Computed values

Task: estimate the HSE06 result for monoclinic Tl₂Ag(CO₃)₂ (C2/m).
Answer: calculated band gap 1.72 eV

Task: estimate the r²SCAN result for orthorhombic MgPt₂Al₅ (Immm).
Answer: mean Bader charge (Mg) 1.60 e, mean Bader charge (Pt) -4.30 e and mean Bader charge (Al) 1.40 e

Q: What does r2SCAN+rVV10 give for monoclinic Sr₂SiSe₂S₂ (P2₁/m)?
A: The bulk modulus is 40 GPa.

Q: What does r2SCAN+U give for triclinic NiSnF₄ (P-1)?
A: The hole mass (at 6° from b) is 0.85 m_e, the hole mass (at 8° from a) is 2.0 m_e and the hole mass (at 8° from the normal to the ab plane) is 8.7 m_e.

Task: estimate the r2SCAN shifted to the HSE06 gap result for monoclinic K₃Y₂BiO₆ (C2/m).
Answer: refractive index at 589 nm (perpendicular to the ab plane) 1.95, refractive index at 589 nm (along a) 2.07 and refractive index at 589 nm (along b) 2.07

Task: estimate the r2SCAN+rVV10 shifted to the HSE06 gap result for rhombohedral K₂AgAsBr₆ (R-3).
Answer: refractive index at long wavelengths 2.32, electronic permittivity 5.37, refractive index at 589 nm 2.60, birefringence at long wavelengths 0.000, birefringence at 589 nm 0.038 and onset of direct absorption at 1 per μm 2.85 eV

Q: What does r²SCAN give for tetragonal LiMgZnF₆ (P4₂nm)?
A: The site moments (Zn) is 0.27 μB.

Q: What does r²SCAN give for tetragonal Sr₂Pd₃GeSb₄ (P-4m2)?
A: The mean interband ε2 from 800 to 2500 nm is 32.

Q: What does r²SCAN give for Na2CrVSe4 (P2/m)?
A: The effective density of valence states at 300 K is 1.9e+20 per cm³, the distance to the next valence band of its spin is 0.03 eV and the distance to the valence top of the other spin is 0.19 eV.

Q: What does r²SCAN give for Ag2SnV3S6 (P-62m)?
A: The states at Fermi level with spin-orbit coupling is 0.57 per eV per atom.

Q: What does r2SCAN + SOC give for Y2Br2F (C2/m)?
A: The valence spin splitting is 0.00 meV, the valence spin splitting coefficient α is 0.00 eV Å, the conduction spin splitting is 0.00 meV and the conduction spin splitting coefficient α is 0.00 eV Å.

Task: estimate the r²SCAN result for ScTiN2 (R-3m).
Answer: field gradient Vzz (Sc) -0.32 ×10²¹ V/m², field gradient's asymmetry (Sc) 0.00, quadrupole coupling size (Sc) 1.72 MHz, highest NQR line (Sc) 0.368 MHz, field gradient Vzz (Ti) -0.55 ×10²¹ V/m² and field gradient's asymmetry (Ti) 0.00

Task: estimate the r2SCAN+rVV10 shifted to the HSE06 gap result for trigonal GeIBr (P3m1).
Answer: refractive index at long wavelengths 2.63, electronic permittivity 6.91, refractive index at 589 nm 2.87, birefringence at long wavelengths 0.133, birefringence at 589 nm 0.190 and Abbe number 8.4

Q: What does r²SCAN give for rhombohedral Ba₂Pt₆InAs (R-3m)?
A: The nearest neighbours (Pt–As) is 2.45 Å, the nearest neighbours (Pt–In) is 2.67 Å and the nearest neighbours (Ba–Pt) is 3.31 Å.

Task: estimate the r²SCAN result for YPt4Zn2Al (R-3m) (remark: metallic, and in good metals electrons carry most of the heat).
Answer: bulk over shear modulus 3.74, longitudinal sound speed 3.78 km/s, transverse sound speed 1.68 km/s, mean sound speed 1.90 km/s, Debye temperature 222 K and minimum lattice thermal conductivity 0.61 W/(m K)

Task: estimate the r²SCAN result for Nb5Pd2 (I4/mmm).
Answer: volume 17.1 Å³ per atom

Task: estimate the r2SCAN+U+rVV10 result for tetragonal TlAgCoCl₄ (I-4).
Answer: hole mass (in the ab plane) 3.1 m_e and hole mass (along c) 4.0 m_e

Task: estimate the r²SCAN result for orthorhombic DyFeB₄ (Pbam).
Answer: resistivity times mean free path along worst axis 46.1 ×10⁻¹⁶ Ω m²

Q: What does r²SCAN give for orthorhombic YRhPd₄ (Cmmm) (remark: metallic, and in good metals electrons carry most of the heat)?
A: The bulk over shear modulus is 2.55, the longitudinal sound speed is 4.98 km/s, the transverse sound speed is 2.53 km/s, the mean sound speed is 2.84 km/s, the Debye temperature is 326 K and the minimum lattice thermal conductivity is 0.83 W/(m K).

Task: estimate the HSE06 result for triclinic C₁₇H₁₃AgClN₃S (P-1).
Answer: calculated least direct gap 3.75 eV and calculated band gap with spin-orbit coupling 3.66 eV

Q: What does r²SCAN give for Y2Pt2Si (C2/c)?
A: The states at the Fermi level per eV per atom of its element (Y 4d) is 0.74, the states at the Fermi level per eV per atom of its element (Pt 5d) is 0.16 and the states at the Fermi level per eV per atom of its element (Si 3p) is 0.35.

Task: estimate the r2SCAN+rVV10 result for rhombohedral Ag₂ZrCl₆ (R-3).
Answer: formation energy -1.50 eV per atom

Q: What does r²SCAN give for Au3Al2 (Pnma)?
A: The colour CIELAB (L*) is 86, the colour CIELAB (a*) is 1, the colour CIELAB (b*) is 0.00 and the colour CIELAB (C*) is 1.

Task: estimate the r²SCAN result for FrY3F10 (Fm-3m).
Answer: field gradient Vzz (Fr) 0.00 ×10²¹ V/m², field gradient Vzz (Y) 1.53 ×10²¹ V/m² and field gradient's asymmetry (Y) 0.00